Simulation summary

Ba6SeTe3S2 [C2] by PBEsol -> mean Ba-site bond distance (CN = 6) 3.343 Å
Ba₄O₃F₂ [C2/m] by r2SCAN -> mean Ba-site bond distance (CN = 6) 2.713 Å
yavapaiite-type BaGeP2O8 [C2/m] by HSE06 -> mean Ba-site bond distance (CN = 6) 2.808 Å